Simulation summary

When Na2SrO in P4/nmm (spin polarization neglected) is calculated with r2SCAN meta-GGA, the volumetric mass density is 2.36 g/cm3, the E_coh is 3.13 eV per atom and the DOS(E_F) is 0.25 per eV per atom.
We ran r2SCAN meta-GGA on WPd2 in Immm and found that its volumetric mass density is 14.81 g/cm3, its E_coh is 5.43 eV per atom and its DOS(E_F) is 0.55 per eV per atom.